Calculations on an O atom (bonded to 3 In and 1 Ga at 1.93 to 2.22 Å) in amorphous In-Ga-Zn oxide (In:Ga:Zn = 2:1:1) (defect-free, quenched sample 8) with r2SCAN (remark: such values missed their lab check; a learned potential made the glass) yield a nuclear quadrupole coupling constant C_Q of ¹⁷O of -2.04 MHz and a ηQ of 0.79.

With dielectric-dependent range-separated hybrid r2SCAN, we obtain for single Pt adatom on a freestanding 1T-HfSe2 monolayer (remark: a charge is only barely stable) a thermodynamically stable charge state with the Fermi level at mid-gap of 0.00 e, a highest accessible stable charge state q of 2 e and a most negative thermodynamically stable charge of -2 e.

Calculations on the Zn-Ge pair (Zn_In–Ge_In) in cubic In2O3 (charge +1, spin 1/2, on the In site with 6 O at a mean 2.18 Å and the In site with 6 O at a mean 2.19 Å, about C1 symmetry, nucleus: In with 6 O at 2.11 to 2.43 Å, 2.43 Å from the atom with the most spin) with PBEsol on HSE06 geometries (remark: a lower, rearranged state exists) yield a NQCC of ¹¹⁵In of -123 MHz and a net unpaired spin inside the atomic Voronoi polyhedron of -0.002 electrons.

With HSE06, we obtain for a vacancy of Se in zinc-blende ZnSe (F-43m) (net spin 1 μB at charge +1 and 0 μB at charge 0) (remark: one charge is never the lowest (negative U); one vibration describes it poorly; from an extrapolated curve; such values missed their lab check) a Huang–Rhys factor in charge state +1, starting from the geometry of charge state 0 of 150.

Calculations on the H-Mg pair (H_i–Mg_Ga) in GaAs (total spin moment of 1 μB in the -1 charge state and 0 μB in the -2 charge state, with a metastable structure in the -1 charge state) with HSE06 (remark: one charge is never the lowest (negative U); the pair isn't bound at some charges; depends on the cell's size; from an extrapolated curve; such values missed their lab check) yield a Franck–Condon relaxation energy in charge state -1 after a vertical transition from charge state -2 of 0.08 eV and a Huang–Rhys factor in charge state -1, starting from the geometry of charge state -2 of 7.2.

With ωB97M-V/SMD//B3LYP-D4, we obtain for the second intermediate in the aqueous oxidation of the Si-H bond of Si(SiH3)(SnH3)(OH)-H (a cluster model of SiGeSn) by peracetic acid (3 further explicit waters, etchant at 1 mol/L, multistep oxidation; at this point: adduct) a WBI of the Si–H bond to the leaving group of 0.92, an IAO atomic charge at the Si centre of 0.58 e and an IAO atomic charge on the departing H atom of -0.14 e.

With r2SCAN, we obtain for diffusion of interstitial Sb in ZrSi2 (Cmcm) (axis convention c < a < b) (remark: not checked against measurements) an in-plane migration barrier, (010) plane of 2.26 eV, an upper bound on the barrier to 3D long-range migration, Em of 3.62 eV and a formation energy of the highest transition state for Sb migration, referenced to bulk Sb of 6.38 eV.

Calculations on a Ga atom (bonded to 4 O; 2.49 Å from the defect) at interstitial H (charge -1; as a hydroxyl; nearest metals Ga at 2.3 Å, Ga at 2.5 Å, In at 2.5 Å, In at 3.2 Å and In at 3.2 Å) in indium gallium oxide (amorphous, 1 In per 1 Ga) with r2SCAN (remark: such values missed their lab check; a learned potential made the glass; metals trap two of the electrons, and in HSE06 such forms are almost never as stable as charge +1; includes a lasting rearrangement of the glass) yield a C_Q(⁷¹Ga) of 19.7 MHz and a ηQ of 0.47.

With r2SCAN, we obtain for a Zn atom (bonded to 4 O; 3.84 Å from the defect) at an O vacancy holding one H (charge -1; as H on metal; the missing O was bonded to 3 In and 1 Zn; nearest metals In at 2.0 Å, In at 2.1 Å, Zn at 2.4 Å, Zn at 3.2 Å and Zn at 3.2 Å) in amorphous indium gallium zinc oxide with an atomic ratio of In:Ga:Zn = 2:1:3 (remark: such values missed their lab check; a learned potential made the glass; it may ionize in a larger cell; metals trap two of the electrons, and in HSE06 such forms are almost never as stable as charge +1; includes a lasting rearrangement of the glass) a ⁶⁷Zn NMR quadrupolar coupling parameter C_Q of 21.8 MHz and a ηQ of 0.04.

With HSE06, we obtain for Au_Si near the interface of HfO2/SiO2 on Si0.75Ge0.25(001) strained to the lattice constant of Si (3.0 Å deep in Si0.75Ge0.25, from interface 1 at its top (001) face bordering SiO2) (remark: one site in one model; shallow levels aren't counted) an equilibrium charge state with EF = E_VBM of Si0.75Ge0.25 of 0.00 e and a q (EF at Si0.75Ge0.25 CBM) of -1 e.

Calculations on the gas-phase dissociative ionization e⁻ + NbF5(SMe2) → NbF5⁺ + Me2S + 2 e⁻ with ωB97M-V//ωB97X-D3(BJ) (remark: not checked against measurements) yield a reaction threshold energy from thermochemistry at 0 K of 14.12 eV.

With rev-vdW-DF2, we obtain for the band of the Al-O stretch of OH bonded to two Al (one mode per cell) at the reacting site after the step O-H* + RuCp2 → O-Ru(C5H5)* + CpH on hydroxylated α-Al2O3(0001) surface with 15.3 bridging OH groups per nm² (in-plane cell area of 1.4 nm²) (remark: not checked against measurements; the product may have lower forms; less sure, as it couples to atoms that were held) an infrared intensity I⊥ (per cell, field perpendicular to the surface plane) of 1.7 km/mol.